First-principles data

[r2SCAN+D4] C1 Cl2 N2 S2 in P2₁/m, no. 11: magnetization M = 0.00 Bohr magnetons per atom
[DFT-r2SCAN] Al3 O7 Pd2 in P3, no. 143 (remark: the magnetic order is undecided): magnetization M = 0.01 Bohr magnetons per atom
[r2SCAN+U] O5 Sr3 V1 in P4/nbm, no. 125: magnetization M = 0.00 Bohr magnetons per atom
[DFT-r2SCAN] Mg2 Sc1 Si2 in P4₂/mnm, no. 136: magnetization M = 0.00 Bohr magnetons per atom
[DFT-r2SCAN] Ge1 Ir2 O6 in P2₁/c, no. 14: magnetization M = 0.00 Bohr magnetons per atom
[DFT-r2SCAN] Cu1 O1 Sc1 in R-3m, no. 166: magnetization M = 0.00 Bohr magnetons per atom
[DFT-r2SCAN] Ag4 Ba1 O3 in P-6c2, no. 188: magnetization M = 0.00 Bohr magnetons per atom
[optB86b-vdW] As2 S2 Te1 in Cc, no. 9: magnetization M = 0.00 Bohr magnetons per atom
[r2SCAN+U] Cu1 Lu1 O3 in C2/m, no. 12 (remark: the magnetic order is undecided): magnetization M = 0.09 Bohr magnetons per atom
[r2SCAN+rVV10] Br1 In1 Pb3 Se3 in Pm-3m, no. 221: magnetization M = 0.00 Bohr magnetons per atom
[r2SCANh] Ag1 F4 Na1 in I4/mcm, no. 140: magnetization M = 0.00 Bohr magnetons per atom
[DFT-r2SCAN] Ag1 Cr1 Ge2 in Amm2, no. 38: magnetization M = 0.01 Bohr magnetons per atom
[DFT-r2SCAN] Cu3 Ge1 O5 in P2/m, no. 10 (remark: the magnetic order is undecided): magnetization M = 0.00 Bohr magnetons per atom
[DFT-r2SCAN] N4 Ti2 Zn3 in Cm, no. 8: magnetization M = 0.00 Bohr magnetons per atom
[DFT-r2SCAN] C3 Cr2 Ga3 Mn2 Nb2 in C2/c, no. 15: magnetization M = 0.75 Bohr magnetons per atom
[r2SCAN+rVV10] Al3 Se6 Y1 in P1, no. 1: magnetization M = 0.00 Bohr magnetons per atom
[r2SCAN+rVV10] Mn4 P4 Rb2 Sr1 in Amm2, no. 38: magnetization M = 0.00 Bohr magnetons per atom
[DFT-r2SCAN] YAu3O6 in C2/c: magnetization M = 0.00 Bohr magnetons per atom
[DFT-r2SCAN] Ge1 P2 Sr5 in C2/c, no. 15: magnetization M = 0.00 Bohr magnetons per atom
[DFT-r2SCAN] Bi1 Ge1 O5 Sn1 in C2/c, no. 15: magnetization M = 0.00 Bohr magnetons per atom
[r2SCAN+U] VTc2O6 in P42/mnm (remark: the magnetic order is undecided): magnetization M = 0.00 Bohr magnetons per atom
[r2SCAN+rVV10] Fe4 Se5 V1 in C2/m, no. 12: magnetization M = 0.00 Bohr magnetons per atom
[r2SCAN+U] Cu3 In1 O6 in Cmmm, no. 65: magnetization M = 0.00 Bohr magnetons per atom
[r2SCAN+U] Cr1 F4 Zn1 in P3, no. 143 (remark: the magnetic order is undecided): magnetization M = 0.17 Bohr magnetons per atom